Simulation summary

In-Ga-Zn oxide (amorphous, 4:2:3 metal atomic ratio), In atom (bonded to 6 O at 2.09 to 2.23 Å), defect-free, quenched sample 5 / r2SCAN with semicore states (remark: such values missed their lab check, which had only other elements; a learned potential made the glass) / quadrupole coupling C_Q of ¹¹⁵In: -191 MHz
two-atom system of uncharged Cd and Hf in free space, lowest electronic state found, spin-unrestricted / scalar-relativistic r2SCAN / expectation value of S² (2.6 Å apart): 2.19 / expectation value of S² (2.8 Å apart): 2.17